Calculated properties

At the r2SCAN level, Hf_Nb (site 3 of 6) in Nb₂AsP in Cm, No. 8 (dopant: Hf, 5.56%) shows a lattice parameter along the a axis of 12.14 Å, a lattice parameter b of 3.401 Å, a length of lattice vector c of 10.20 Å, an average distance from the impurity site to the 6 nearest atoms of 2.628 Å and an atomic volume change ΔΩ/Ω0 of 0.634 %.
At the r2SCAN level, Se_P (site 3 of 3) in Ga₈P₃As₅ in Cm, No. 8 (1 out of 6) shows a lattice parameter along the a axis of 25.95 Å, a lattice parameter b of 3.997 Å, a length of lattice vector c of 6.885 Å, an average distance from the impurity site to the 4 nearest atoms of 2.556 Å and an atomic volume change ΔΩ/Ω0 of 2.078 %.
At the r2SCAN level, Mo substituting for Nb in RbB2NbO6 in Pmn21 (1 in 4) shows a lattice parameter along the a axis of 7.439 Å, a lattice parameter b of 3.938 Å, a length of lattice vector c of 9.399 Å, an average distance from the impurity site to the 6 nearest atoms of 1.974 Å and an atomic volume change ΔΩ/Ω0 of -2.033 %.
According to r2SCAN, Si substituting for Ga (next to 1 As and 3 P) in Ga6P2As3Sb in Pm (1 in 12) has a lattice parameter along the a axis of 6.949 Å, a lattice parameter b of 4.038 Å, a length of lattice vector c of 9.756 Å, an average distance from the impurity site to the 4 nearest atoms of 2.370 Å and an atomic volume change ΔΩ/Ω0 of 0.045 %.
At the HSE06 level, NaLiZnTe₂ in P3m1, No. 156 shows a lattice parameter along the a axis of 4.470 Å, a length of lattice vector c of 7.645 Å, a mass density of 4.399 g/cm3, a nearest-neighbor distance averaged over all atoms of 2.772 Å and a closest atom–atom distance of 2.634 Å.
According to HSE06, Fe_Sn in pyrochlore La₂Sn₂O₇ (1 out of 8) has a lattice parameter along the a axis of 10.66 Å, an average distance from the impurity site to the 6 nearest atoms of 1.988 Å and an atomic volume change ΔΩ/Ω0 of -1.156 %.
At the r2SCAN level, Fe₁₂B₅Si in Immm, No. 71 shows a lattice parameter along the a axis of 6.551 Å, a lattice parameter b of 6.831 Å and a length of lattice vector c of 7.775 Å.
According to r2SCAN, Cd_Ag in AuAgIn₄ in P4/mmm, No. 123 (1 out of 4) has a lattice parameter along the a axis of 4.673 Å, a length of lattice vector c of 6.657 Å, an average distance from the impurity site to the 8 nearest atoms of 2.949 Å and an atomic volume change ΔΩ/Ω0 of 1.563 %.